Computed values

Cl1 Rh1 Te1 [C2/m]; r2SCAN+D4; main component Vzz of the chlorine EFG tensor: 4.17 10²¹ V/m²; asymmetry parameter of the electric field gradient at the chlorine site: 0.61; ³⁵Cl nuclear quadrupole resonance frequency: 4.37 MHz; CQ(³⁵Cl): 8.24 MHz